Simulation summary

compound	symmetry	case	method	remark	result
PtNiGeSi	Pmc21	-	MACE-MPA-0 (machine-learned potential)	-	bulk modulus B 144 GPa
Cd2HgSTe2	Imm2	-	Stillinger-Weber (force field)	without LO-TO splitting	ω_max(Γ) 343 cm-1
cubic InN(110) slab	-	3.6 Å slab	LDA	doubtful: it includes the strain energy of another functional's geometry	γ_surf 1.25 J m⁻²
Cr2F5	C2/c, monoclinic	-	PBE	-	calculated largest Eg near the Fermi energy 0.278 eV; calculated HOMO-LUMO energy gap ΔEHL 0.278 eV
CdZnTe2	Cm, monoclinic	-	PBEsol	-	volume 30.9 Å³ per atom
L12 MgAg3	Pm-3m	(111) surface, 4.7 Å film	PBEsol	doubtful	workfunction 4.15 eV
Ga3AsN2	Cmc21, orthorhombic	-	PBEsol	-	volume 14.3 Å³ per atom
HfTiSi4	F222	(110) surface, 4.2 Å film	PBEsol	-	γ_surf 2.12 J m⁻²
PbSnS2	P21/m, monoclinic	2D sheet, 3 layers thick	HSE06	doubtful	E_vac − E_VBM 4.95 eV
gray antimony (Sb)	-	(0001) face, 18.4 Å slab	PBEsol	-	N(E) within ~0.2 eV of EF 0.120 states/eV per atom
TiAl	P-6m2	(11-20) surface, 10.1 Å film	r2SCAN	doubtful: it includes the strain energy of another functional's geometry	γ_surf 1.56 J m⁻²
WRe3B8	Cm, monoclinic	neutral rhenium monovacancy (V_{Re}) (site 2 of 2), simulation box of 24 atoms	PBEsol	-	N(E) within ~0.4 eV of EF 0.280 states/eV per atom
AuSn	-	(10-10) film, about 12 Å thick, with Ag for the outermost Sn	PBE	-	calculated energy band gap 0.00 eV
TiHfCN	R3m, rhombohedral	neutral nitrogen antisite on the carbon site (N_{C}), simulation box of 28 atoms	PBEsol	-	N(E) within ~0.4 eV of EF 0.299 states/eV per atom
GeBiSbTe4	R3m, rhombohedral	neutral bismuth monovacancy (V_{Bi}), 28-atom supercell, referenced to the pure elements	LDA	doubtful: it includes the strain energy of another functional's geometry	energy of formation 2.45 eV
TiTaSi4(010) slab	Amm2, orthorhombic	5.3 Å slab	PBE	-	N(E) within ~0.2 eV of EF 0.635 states/eV per atom